Interstitial Ti in Al7BN8 (space group Cm) (an ordered alloy) was studied in DD-RSH-CAM (remark: a lower state may be missing; the guest may have taken a host atom's site; this method missed its lab check on levels), where its emission width at 300 K (hole capture at charge +1) equals 0.65 eV.
Within harmonic transition-state theory on optB88-vdW//rev-vdW-DF2, the elementary step CH3CHCHCH2* + * → CH2CHCHCH2* + H* on Rh(100) (remark: the same calculation in rev-vdW-DF2 missed its lab check on barriers) is found to have a log10 of the forward rate constant in s⁻¹ (200 °C) of 9.3, a log10 of the forward rate constant in s⁻¹ (300 °C) of 9.8, a log10 of the forward rate constant in s⁻¹ (400 °C) of 10.2 and a log10 of the backward rate constant in s⁻¹ (300 °C, per site at unit coverages) of 6.1.
Within optB88-vdW//rev-vdW-DF2, atomic Cl adsorbed on Al/Rh-terminated RhAl(110) precovered with 5.9 AlCl per nm² (slab area 1.01 × 10⁻¹⁴ cm² per cell) (remark: the same calculation in rev-vdW-DF2 missed its lab check on clean surfaces; an adsorbed state may be short-lived) is found to have an adsorption energy (negative if bound) of -2.98 eV and a change in adsorption energy from the clean surface (positive if weaker) of 0.53 eV.
Gold at the titanium position in tetragonal perovskite O3PbTi was studied in DD-RSH-CAM (remark: a charge may not be stable), where its highest stable charge equals 1 e.
An arsenic substitutional paired with a platinum substitutional in diamond cubic Si (space group Fd-3m) (μ_tot(q = +1) = 0 μB, μ_tot(q = 0) = 1 μB) was studied in HISS (remark: from an extrapolated curve; such barriers missed their lab check, and real ones can be far lower), where its classical capture barrier from the configuration-coordinate curves (electron capture at charge +1) equals 0.59 eV and its classical capture barrier from the configuration-coordinate curves (hole capture at charge 0) equals 0.58 eV.
Within PBE0-D3(BJ)/SMD//B3LYP-D4 with 12 explicit outer waters, the formation of [Cu(NO3)3(H2O)3]⁻ from [Cu(NO3)2(H2O)4] and NO3⁻ in aqueous solution with release of H2O (ligand, in any protonation state: nitrate) (remark: the same calculation in ωB97M-V/SMD missed its lab check; the method's mean absolute error on like measurements is 3.3 log units) is found to have a log10 of the binding constant at 25 °C of 0.5.
La-doped antipolar orthorhombic Pbca ZrO2 with 12.5% La on the cation sites and 3.12% charge-compensating O vacancies on the O sites (lattice-matched to the polar phase's (001) plane under 0% biaxial strain, own minimum-energy orientation, cation disorder from a single Zr28La4O62 SQS) was studied in HSE06 on r²SCAN+rVV10 geometries (remark: not checked against measurements), where its calculated band gap (counting any defect levels) equals 5.1 eV.
Within r²SCAN, a Zn atom (neighbours O at 2.11, 2.12, 2.15 and 2.25 Å; H at 1.64 Å; nearest metal Zn at 3.14 Å; 1.64 Å from the defect) at interstitial H (charge -1; as H on metal; nearest metals Zn at 1.6 Å, Zn at 2.4 Å, In at 2.7 Å, In at 3.3 Å and In at 3.4 Å) in amorphous In-Zn-O with In:Zn = 2:1 (remark: not checked against measurements; a learned potential made the glass; usually not the lowest form at this charge; without the cell's charged background, about 0.2 eV higher per unit of positive charge; with the core hole its sign may differ) is found to have an initial-state Zn 1s binding-energy shift (relative to its element's mean in the defect-free film) of 0.24 eV and an initial-state Zn 1s binding-energy shift (relative to the same atom without the defect) of -0.05 eV.
Ruthenium at the tin position in inverse spinel O4SnZn2 (space group P4122) was studied in r²SCAN with HSE06 band edges (remark: such peaks were too low in GaN), where its emission peak if radiative (hole capture at charge 0) equals 1.39 eV.
Within HISS, Ir on Ti's site in rutile TiO2 (space group P42/mnm) (net spin 2 μB at charge +1 and 1 μB at charge 0) (remark: depends on the cell's size; such values missed their lab check) is found to have a relaxation energy (charge +1, from the geometry of charge 0) of 0.81 eV, a Huang Rhys factor (charge +1, from the geometry of charge 0) of 12, an effective phonon energy (charge +1, along the +1/0 configuration coordinate) of 60 meV, a relaxation energy (charge 0, from the geometry of charge +1) of 0.79 eV, a Huang Rhys factor (charge 0, from the geometry of charge +1) of 12 and an effective phonon energy (charge 0, along the +1/0 configuration coordinate) of 59 meV.
the SiH3N(CH3)2* → N(CH3)2* + SiH3* step on a mixed Co/Si-terminated CoSi(100) slab carrying 3.4 co-adsorbed CO per nm² (slab area 1.17 × 10⁻¹⁴ cm² per cell) was studied in harmonic transition-state theory on RPBE//rev-vdW-DF2 (remark: an adsorbed state may be short-lived; it may split as it lands; only an estimate, as no saddle converged; may be too fast, as any rise to the separated fragments isn't counted), where its log10 of the forward rate constant in s⁻¹ (200 °C) equals 1.9, its log10 of the forward rate constant in s⁻¹ (300 °C) equals 4.0 and its log10 of the forward rate constant in s⁻¹ (400 °C) equals 5.4.
An O atom (bonded to 1 In, 1 Ga and 1 Zn; 3.13 Å from the defect) at interstitial H (charge -1; as H on metal; nearest metals Zn at 1.7 Å, In at 2.0 Å, In at 2.8 Å, Zn at 3.1 Å and Ga at 3.4 Å) in non-crystalline In–Ga–Zn oxide with [In]:[Ga]:[Zn] = 1:1:2 was studied in r²SCAN (remark: not checked against measurements; a learned potential made the glass; usually not the lowest form at this charge; without the cell's charged background, about 0.2 eV higher per unit of positive charge; with the core hole its sign may differ), where its initial-state O 1s binding-energy shift (relative to its element's mean in the defect-free film) equals -0.41 eV and its initial-state O 1s binding-energy shift (relative to the same atom without the defect) equals -0.13 eV.
the first transition structure for H3O⁺-assisted scission of the W-O bond of WO2(OH)-OWO2OH, a molecular model of WO3, by HF in water (3 further explicit waters, etchant at 1 mol/L, its parts already together, a path on which the metal first binds the new group; at this point: W-F forms and H transfer) was studied in B3LYP-D4/C-PCM, where its magnitude of the imaginary frequency equals 58 cm-1.
Within HSE06 on r²SCAN geometries, an O atom (of a hydroxyl; neighbours In at 2.12 Å (which has 6 O), In at 2.25 Å (5 O), In at 2.61 Å (6 O); H at 0.978 Å; 0.98 Å from the defect) at an O vacancy holding two H (charge +2; as one H on metal and a hydroxyl; the missing O was bonded to 1 In and 2 Ga; nearest metals Ga at 1.9 Å, Ga at 2.2 Å, In at 2.8 Å, In at 3.4 Å and In at 3.5 Å) in non-crystalline In–Ga–Zn oxide with [In]:[Ga]:[Zn] = 3:1:1 (remark: such values missed their lab check; a learned potential made the glass) is found to have a quadrupole coupling C_Q of ¹⁷O of -5.18 MHz and a field-gradient asymmetry η of 0.37.
a near-interface O interstitial at Al2O3 on GaN(0001) (2.2 Å into the GaN from interface 1, the Ga face, (0001), of GaN against Al2O3, bonded to 4 Ga at charge +2, bonded to 3 Ga at charge -2, Fermi level at the VBM of GaN, against O2 molecules) was studied in HISS (remark: one site in one model; includes a wider rearrangement of the stack; the defect moves or rebonds away from this site; its depth differs with its charge; not checked against measurements), where its formation energy (charge +1) equals -1.10 eV.
An ordered alloy with Al on 1 of 16 Ge sites in Ge (space group Fd-3m) (neutral Ge15Al cell of symmetry F-43m, in tension along [111], other stresses relaxed) was studied in r²SCAN, where its distance between the Ge-Ge neighbours that the load stretches most (at 0% tensile strain) equals 2.479 Å, its distance between the Ge-Ge neighbours that the load stretches most (at 1% tensile strain) equals 2.493 Å, its distance between the Ge-Ge neighbours that the load stretches most (at 2.5% tensile strain) equals 2.516 Å, its distance between the Ge-Ge neighbours that the load stretches most (at 5% tensile strain) equals 2.558 Å, its distance between the Ge-Ge neighbours that the load stretches most (at 7.5% tensile strain) equals 2.607 Å and its distance between the Ge-Ge neighbours that the load stretches most (at 10% tensile strain) equals 2.662 Å.
Within LAK with a full core hole on r²SCAN geometries, an O atom (of a hydroxyl; neighbours Ga at 1.89 Å (which has 4 O), Ga at 1.97 Å (5 O); H at 0.984 Å; 0.98 Å from the defect) at interstitial H (charge +1; as a hydroxyl; nearest metals Ga at 2.3 Å, Ga at 2.4 Å, In at 2.8 Å, Ga at 2.9 Å and In at 3.0 Å) in non-crystalline In–Ga–Zn oxide with [In]:[Ga]:[Zn] = 1:2:1 (1 eV broadening, energies calibrated against the measured ZnO peak) (remark: not checked against measurements; a learned potential made the glass; includes a lasting rearrangement of the glass) is found to have a peak cross-section of the O K-edge absorption (1st of 2 peaks) of 1.83 Mb and a peak cross-section of the O K-edge absorption (2nd of 2 peaks) of 0.49 Mb.
Within PBEsol ΔSCF on HSE06 geometries, a Si atom (bonded to 3 O at 1.62 to 1.65 Å and 1 Si at 2.49 Å; 1.3 Å from the defect's centre; 3.8 Å into the amorphous SiO2 from the interface) at an O vacancy (charge 0; 3.9 Å into the amorphous SiO2 from the interface) in a stack of SiO2 on 4H-SiC(11-20) (remark: atoms' shifts narrowly missed their lab check; one small model of the interface; the frozen core made Si's shifts 12% too large in test molecules; includes this model's interface dipole) is found to have a core-level Si 2p binding-energy shift (relative to the mean line inside the 4H-SiC without the defect) of 2.04 eV, an initial-state part of the Si 2p shift (relative to the mean line inside the 4H-SiC without the defect) of 1.01 eV and a final-state (screening) part of the Si 2p shift (relative to the mean line inside the 4H-SiC without the defect) of 1.03 eV.
Within r²SCAN with semicore states, a Zn atom (bonded to 4 O at 1.93 to 2.00 Å) in amorphous Ga-Zn-O with Ga:Zn = 2:1 (sample 3, generated by quenching, no defect introduced) (remark: such values missed their lab check; a learned potential made the glass) is found to have a quadrupole coupling C_Q of ⁶⁷Zn of -13.0 MHz.
Within rev-vdW-DF2, the band of the bend of OH bonded to two Hf (the highest in wavenumber of 3 such; one mode per cell) at the reacting site after the step N-H* + MoO2Cl2 → N-MoO2Cl* + HCl on aminated monoclinic HfO2(001), with 3.8 bridging NH2 and 3.8 bridging OH per nm² (1.1 nm² cell) (remark: not checked against measurements; the product may have lower forms) is found to have an infrared intensity (per cell, field normal to the surface) of 0.3 km/mol.
Carbon at the aluminum position paired with lanthanum at the aluminum position in α-Al2O3 (minimum-energy configuration at every charge state) was studied in r²SCAN (remark: not checked against measurements), where its lowest principal value of the elastic dipole (positive if it expands the crystal) (charge +1, Fermi level at the valence band top) equals 25.4 eV, its middle principal value of the elastic dipole (positive if it expands the crystal) (charge +1, Fermi level at the valence band top) equals 31.3 eV and its highest principal value of the elastic dipole (positive if it expands the crystal) (charge +1, Fermi level at the valence band top) equals 39.5 eV.
Within LAK on r²SCAN geometries, an O atom (bonded to 1 In and 2 Ga at 1.85 to 2.29 Å) in amorphous In-Ga-O with In:Ga = 1:1 (sample 5, generated by quenching, no defect introduced) (remark: such values missed their lab check; a learned potential made the glass) is found to have a quadrupole coupling C_Q of ¹⁷O of 5.34 MHz.
Within r²SCAN, a regular Si-O bond near the interface of Si4O5N2 on Si(001) (1.4 Å into the amorphous Si4O5N2 from interface 1, total charge 0, reaction: among the atoms of Si-O + HF, a step that breaks F-H and forms Si-F and O-H) (remark: one path at one site in one model; a more direct path may be much lower; only H's modes are counted; not checked against measurements) is found to have a zero-point correction to the forward barrier (with hydrogen) of -0.117 eV, a zero-point correction to the forward barrier (with deuterium) of -0.083 eV, a zero-point correction to the reverse barrier (with hydrogen) of -0.127 eV, a zero-point correction to the reverse barrier (with deuterium) of -0.090 eV, a zero-point correction to the reaction energy (with hydrogen) of 0.010 eV and a zero-point correction to the reaction energy (with deuterium) of 0.007 eV.
Within LAK on r²SCAN geometries, an O atom (bonded to 3 In and 1 Zn; 3.46 Å from the defect) at an O vacancy (charge +2; the missing O was bonded to 2 In and 2 Zn; nearest metals Zn at 2.3 Å, Zn at 2.3 Å, In at 2.7 Å, In at 3.0 Å and Zn at 3.0 Å) in amorphous In-Zn-O with In:Zn = 1:2 (remark: such values missed their lab check; a learned potential made the glass) is found to have a quadrupole coupling C_Q of ¹⁷O of 1.50 MHz.